Simulation summary

PBEsol on HSE06 geometries predicts that a Si–Al defect pair (SiHf–AlHf) in monoclinic HfO2 (charge 0, spin 1/2, about C1 symmetry, nucleus: Hf with 7 O at 2.05 to 2.20 Å, 2.2 Å from the atom with the most spin) (remark: a lower, rearranged state exists) has a N↑ − N↓ in the atom's Voronoi cell of -0.008 electrons.

r2SCAN on HSE06 geometries predicts that a C–Al defect pair (CSi–AlSi) in 3C-SiC (F-43m) (3C polytype, charge 0, spin 1/2, about Cs symmetry, nucleus: C with 1 C at 1.59 Å, 2 Si at 1.94 Å and 1 Al at 2.19 Å, with the most spin) has a N↑ − N↓ in the atom's Voronoi cell of 0.392 electrons.